DFT results

[r²SCAN] Nb4AuSiC2 (P-6m2): electrons per atom (filled shells, C 2p) = 3.2, band centre from the Fermi level (filled shells, C 2p) = -4.64 eV
[HSE] MnPO4F (P21/c, no. 14): calculated least direct gap = 2.38 eV
[r²SCAN] SnRh2As (P21/m, no. 11): states at Fermi level with spin-orbit coupling = 0.18 per eV per atom
[r²SCAN+rVV10] KSb2 (C2/m, no. 12): bulk modulus = 22 GPa